{"compound": "N occupying a lattice site of Si with additional H near the interface between a film of Al2O3 and its Si(001) substrate", "system": "3.5 Å beneath the top (001) surface of Si in contact with Al2O3, interface 1", "method": "HSE06", "remark": "one site in one model; the passivant doesn't stay bonded at the defect; not checked against measurements", "binding energy (positive if bound) relative to interstitial H 7.9 Å into the Si (Fermi level at mid-gap of Si) [eV]": 2.25, "binding energy (positive if bound) relative to interstitial H 7.9 Å into the Si (Fermi level at the CBM of Si) [eV]": 1.82}